First-principles data

We ran r²SCAN on orthorhombic BaPtCuIn5 in Imm2 and found that its states at Fermi level with spin-orbit coupling is 0.33 per eV per atom.
When tetragonal Ca2Ag2Zn in P4/mbm is calculated with r²SCAN, the absorption of a small sphere in water (400 to 700 nm) is 35 μm²/μm³ and the absorption of a small sphere in water (700 to 1350 nm) is 4.0 μm²/μm³.